Calculated properties

Calculations on As2Sc3Te (I4/mmm) with PBEsol + SOC yield a median phonon energy weighted by contribution to the resistivity at 77 K of 16 meV. With r²SCAN, we obtain for Fe3Y (P63/mmc) a root-mean-square displacement of Y along one axis at 298 K of 0.077 Å and a root-mean-square displacement of Fe along one axis at 298 K of 0.081 Å. With r2SCAN+U, we obtain for CoMnO8P2 (P21/m) (T = 300 K) a 50% quantile of the κL-weighted phonon frequency distribution for a 100 nm grain size of 85 1/cm and a 90% quantile of the κL-weighted phonon frequency distribution for a 100 nm grain size of 205 1/cm. Calculations on Eu2FeH6 (Fm-3m) (T = 300 K) with r²SCAN yield a wavenumber below which vibrational modes carry 50% of the heat current of 56 1/cm and a wavenumber below which vibrational modes carry 90% of the heat current of 91 1/cm.